formula, case, method, remark, log10 of the rate constant of the reaction from the adsorbed state in s⁻¹ (250 °C)
(0001) surface of β-Si3N4 with 6.0 OH and 6.0 NH groups per square nanometre, "reaction Ru(PhEt)(Et-chd) → Ru(PhEt)* + Et-chd (Ru(PhEt)(Et-chd) = (1-ethyl-1,4-cyclohexadiene)(ethylbenzene)ruthenium), 1.50 nm² cell, gas at 10 Pa", transition-state theory on optB88-vdW//r2SCAN+rVV10, "r2SCAN+rVV10 missed its lab check on sticking probabilities; a lower path may exist; from a constrained structure, not a true saddle; the slab has a lower form; with estimated vibrations", -14.4
bare TiN(100), "reaction Mo(cht)(CO)3 → C10H7MoO3* + H* (by C-H scission, on the surface's metal atoms; Mo(cht)(CO)3 = tricarbonyl(cycloheptatriene)molybdenum) at a full inhibitor layer of butanal (bound by butanal → C4H7O* + ½ H2; 5.6 per nm²), 1.78 nm² cell, gas at 10 Pa", transition-state theory on optB88-vdW//r2SCAN+rVV10, not checked against measurements; a higher saddle may lie on the way; its electronic state is in doubt; with estimated vibrations, -26.0
"bare cubic TaN(100), distorted", "reaction H2 → H* + H* (with one H going to the surface's N), 1.54 nm² cell, gas at 10 Pa", transition-state theory on rev-vdW-DF2//r2SCAN+rVV10, r2SCAN+rVV10 missed its lab check on barriers; a structure isn't fully relaxed; its electronic state is in doubt; the ideal slab's distortion is peculiar to this cell; with estimated vibrations, 7.0
bare Ru(0001), "reaction Ru(tmm)(CO)3 → Ru(tmm)(CO)2* + CO* (Ru(tmm)(CO)3 = tricarbonyl(trimethylenemethane)ruthenium) at a full inhibitor layer of butanal (bound by butanal → C4H7O* + ½ H2; 3.8 per nm²), less one molecule per cell,, 1.57 nm² cell, gas at 10 Pa", transition-state theory on optB88-vdW//r2SCAN+rVV10, "not checked against measurements; from a constrained structure, not a true saddle; the inhibitors move aside, over an unknown barrier; the top may be a constrained point on the way into the layer; with estimated vibrations", 8.0